DFT results

tetragonal TiNb2Ru3 (P4/mmm) / DFT-HSE06 / theoretical band gap: 0.00 eV
orthorhombic Ag4Zn2Al (Cmmm), neutral Zn-on-Al antisite, 28-atom supercell, referenced to the pure elements / DFT-HSE06 (remark: doubtful: it includes the strain energy of another functional's geometry) / defect formation energy: 0.12 eV
tetragonal LaPt2Zn4 (P42/mnm) / DFT-PBEsol / lowest optical phonon at the zone centre (negative if imaginary): 53.00 cm⁻¹
orthorhombic V3SiC (Pnma) / DFT-PBEsol / density of states within about 0.4 eV of the Fermi level: 0.624 states/eV per atom
triclinic RbLiSnBr5Cl (P1) / DFT-PBEsol (remark: doubtful) / hole mass (harmonic mean over directions): 2.029 m_e
monoclinic K2TiBr4I2 (C2/m), (001) face, 12.5-Å-thick slab / HSE12 / theoretical smallest direct gap: 2.814 eV
monoclinic MgCdZnS3 (C2), substitutional Hg on the Cd site, sublattice concentration 1/5 / DFT-PBEsol (remark: doubtful: it relaxed to a cell whose proportions differ from the given one's by over 8%) / theoretical widest gap near the Fermi level: 1.731 eV / theoretical gap between filled and empty levels: 1.731 eV
tetragonal Na2Fe2OSe2 (I4/mmm), (100) face, 6.0-Å-thick slab / DFT-HSE06 / density of states within about 0.2 eV of the Fermi level: 0.090 states/eV per atom / spin polarisation near the Fermi level: 66.24 % / largest spin moment on one atom: 3.391 μB